DFT results

| Crystal | Space group | System | expt. | Theory | Remark | Result |
|---|---|---|---|---|---|---|
| double perovskite La2FeCoO6 | R-3 | -2.25% uniaxial strain along [0001], other dimensions held | - | HSE06 hybrid DFT | - | largest on-site spin moment 4.121 Bohr magnetons |
| IrTl2AsO8 | Cmmm | - | - | LAK | doubtful: it includes the strain energy of another functional's geometry | heat of formation -0.93 eV/atom |
| LuGaO3 | P63/mmc | - | - | r2SCAN meta-GGA | - | relative total energy (C2/m phase taken as zero) -126.5 meV atom⁻¹ |
| Y5Ga3N8 | C222 | on the lattice of Sc5Ga3N8 | - | mBJ | - | theoretical minimum direct energy gap 1.670 eV |
| C2H6Cl2STe | P21 | - | - | r2SCAN+D3(BJ) | - | hole conductivity effective mass (directional harmonic mean) 5.266 m₀ |
| ZrAl5C4 | P3m1 | - | - | MS1 | - | volume per atom 12.7 Å3/atom |
| ordered MoSe1.5Te0.5 | P-1 | P-1 order with 41% unlike pairs | - | HSE06+D3(BJ) | doubtful: it includes the strain energy of another functional's geometry | energy per atom referenced to the Pm atomic arrangement 9.285 meV atom⁻¹ |
| Cs2RuCl5Br | I4mm | +1.5% uniaxial strain along [100] | - | HSE06 hybrid DFT | - | largest on-site spin moment 1.657 Bohr magnetons |
| C4H24Cl2N8NiO8Te4 | P-1 | - | - | r2SCAN+rVV10 | - | net magnetization 0.04 Bohr magnetons per atom |
| Hf2ReRh | P4/mmm | - | - | r2SCAN meta-GGA | - | volume per atom 17.2 Å3/atom |
| ZrTaAg8 | C2/m | - | - | r2SCAN meta-GGA | - | theoretical band gap Eg 0.00 eV |
| Fe5PtCoNi3 | P4mm | -1.6% biaxial strain in the (001) plane | - | MACE-MPA-0 (machine-learned potential) | - | volume per atom 11.9 Å3/atom |
| 2H-InAgO2 | P63/mmc | - | InAgO2 (α, delafossite, R-3m): band gap 1.9 eV | HSEsol | - | theoretical band gap Eg 1.57 eV |
| 6R-tantalum(IV) selenide | R3m | +1% biaxial strain in the (0001) plane | unstrained TaSe2 (phase not stated): band gap 0 eV (a metal, no gap) | r2SCAN+D3(BJ) | - | theoretical band gap Eg 0.00 eV |
| Hf2Zr2Pt3Au | Amm2 | - | - | HSE06 hybrid DFT | doubtful: it includes the strain energy of another functional's geometry | energy per atom referenced to the I4mm atomic arrangement -11.53 meV atom⁻¹ |
| CdHg2S3 | Cc | - | - | DFT-LDA | - | theoretical band gap Eg 0.00 eV |
| Cs2Ag2NiPdSe4 | Pmm2 | - | - | DFT (PBEsol) | - | min. optical phonon freq. at Γ (imag. as negative) -54.83 cm-1 |
| Lu3As2Se | P-3m1 | - | - | vdW-DF-cx | - | volume per atom 22.3 Å3/atom |
| SrSn2Te3 | P-3m1 | - | - | DFT (PBEsol) | doubtful | εs 68.9 |
| V7Co | Pm-3 | on the lattice of Ta7Co | - | r2SCAN meta-GGA | - | theoretical band gap Eg 0.00 eV |
| Al3Ga3N5As | P3m1 | - | - | SevenNet-0 (machine-learned potential) | - | min. optical phonon freq. at Γ (imag. as negative) 36.59 cm-1 |
| Mg2Hf2Sc | I4/mmm | - | - | HSE06 hybrid DFT | - | theoretical band gap Eg 0.00 eV |
| CoNi3Ge2 | P4mm | - | - | DFT-LDA | - | density of states N(E) averaged over approximately EF ± 0.2 eV 0.679 states/eV per atom |
| CH4As2O | P-421m | at 3 GPa | - | r2SCAN+D3(BJ) | doubtful | electron effective mass m* 0.75 m₀ |